Computed values

## (0001) SrCaF₄ surface (No. 166), F termination above Ca, from the bulk band edges
r²SCAN results
conduction band minimum below the vacuum level: 0.80 eV

## LaTaO4 (Cmc21), Cl on O's site, site 4a at 0 0.09 0.58
r²SCAN with HSE06 band edges results
remark: further charges may be stable; The perfect crystal gains by a distortion that a defect or a carrier set off in another calculation, so it is probably unstable at 0 K, and these numbers are for the undistorted form
trap level Et − Ev (+1/0): 4.59 eV
trap depth Ec − Et (+1/0): 0.32 eV

## VO₂ (vanadium dioxide) (No. 61), (021) surface plane, 2 O termination above 2 V
r²SCAN results
isotropic surface stress f (tensile positive): 0.1 N/m

## VOCl (Pmmn), (001) surface, ending in Cl over V
r²SCAN+U+rVV10 results
outward displacement of the outermost Cl atoms relative to the slab centre: 0.01 Å

## (101) YRu₄B₄ surface (No. 142), B termination above Ru
r²SCAN results
outward displacement of the outermost B atoms relative to the slab centre: -0.27 Å

## CuIn₂PS₂ (No. 119)
r²SCAN with HSE06 band edges results
p-type doping limit above the VBM: 0.43 eV
n-type doping limit below the CBM: -0.40 eV

## TiGeO₄ (No. 65), neutral O vacancy (V_O), Wyckoff site 4h, x = 0.2, y = 0, z = 0.5, oxygen-rich growth
r²SCAN results
unrelaxed defect formation energy: 5.91 eV

## AgPS (Pnma), Cl on S's site
HSE06 results
trap level Et − Ev (+1/-1): 0.50 eV
trap depth Ec − Et (+1/-1): 0.39 eV

## SrMgGe (No. 62), Mg vacancy (V_Mg), at the defect's most favorable μ limit
r²SCAN with HSE06 band edges results
formation energy with the Fermi level at midgap: 0.91 eV

## CdSbP (No. 5), P vacancy (V_P), at the defect's most favorable μ limit
r²SCAN+rVV10 with HSE06 band edges results
defect formation energy of the +1 charge state for EF at the valence band edge: 0.69 eV
defect formation energy of the 0 charge state for EF at the valence band edge: 1.39 eV
defect formation energy of the -1 charge state for EF at the valence band edge: 2.45 eV

## AlN (aluminum nitride), Bᵢ migration, wurtzite, q=+3
RPA+ on HSE06's orbitals results
remark: this method missed its lab check
activation energy for migration in the (0 0 1) plane: 1.17 eV

## monoclinic hafnium oxide (No. 14), S on the O site next to Lu on the Hf site (S_O–Lu_Hf)
PBE0 results
remark: the host may rearrange around Lu_Hf–S_O(+5); Lu_Hf–S_O(+5) may not be converged; the host may rearrange around S_O(+6); S_O(+6) may not be converged; a level of Lu_Hf–S_O may be missing
pairing energy (positive = bound) for Lu_Hf (q = -1) + S_O (q = +6) → (Lu_Hf–S_O) (q = +5): 1.79 eV